DFT results

[r2SCAN+rVV10] Sb (single atom) / free-standing pristine 1L 1T-HfS₂, relaxed adsorption geometry: Bader charge of Sb = 0.37 e, Hirshfeld moment of Sb = 0.81 μB, net spin moment = 1 μB, shortest Sb-S distance = 2.42 Å, shortest Sb-Hf distance = 3.01 Å
[r²SCAN] Cu [Fm3̄m, no. 225], antimony on the copper sublattice at the γus configuration for (110) slip by 1/2[11̄0]: Bader charge of Sb (on the site nearest the fault plane) = 0.13 e, distance from Sb to its nearest atom (on the site nearest the fault plane) = 2.457 Å, Bader charge of Sb (far from the fault) = 0.08 e, distance from Sb to its nearest atom (far from the fault) = 2.612 Å, relaxation volume (far from the fault) = 11.3 Å³
[r²SCAN] interstitial metal atom, Sb, in a-SiN:H with hydrogen concentration of 20 at.%, charge state +2, averaged over the lowest-energy site in each cell (remark: the glass is a bond-switching model; the guest binds to a flaw of the glass in some cells): Bader charge of Sb = 1.19 e, net spin moment = 1 μB
[r2SCAN+rVV10] single Sb adatom on a free-standing pristine GaS monolayer, relaxed adsorption geometry: Bader charge of Sb = 0.04 e, Hirshfeld moment of Sb = 2.79 μB, net spin moment = 3 μB, shortest Sb-S distance = 3.82 Å
[r2SCAN+rVV10] individual Sb atom on a substrate-free, vacancy-free h-BN single layer, relaxed adsorption geometry: Bader charge of Sb = 0.02 e, Hirshfeld moment of Sb = 2.83 μB, net spin moment = 3 μB, shortest Sb-N distance = 3.52 Å, shortest Sb-B distance = 3.73 Å
[r²SCAN] Sb interstitial in a-Al₂O₃, charge state -1, averaged over the lowest-energy site in each cell (remark: a learned potential made the glass): Bader charge of Sb = -0.65 e, net spin moment = 0 μB
[r²SCAN] Sb interstitial in a-Si₃N₄, charge state +3, averaged over the lowest-energy site in each cell (remark: a learned potential made the glass; the guest binds to a flaw of the glass in some cells): Bader charge of Sb = 1.69 e, net spin moment = 0 μB
[r²SCAN] Pt [Fm-3m], Sb on Pt's site at the coherent twin boundary on (111): Bader charge of Sb (on the site nearest the fault plane) = 1.11 e, distance from Sb to its nearest atom (on the site nearest the fault plane) = 2.801 Å, Bader charge of Sb (far from the fault) = 1.13 e, distance from Sb to its nearest atom (far from the fault) = 2.795 Å, relaxation volume (far from the fault) = 4.3 Å³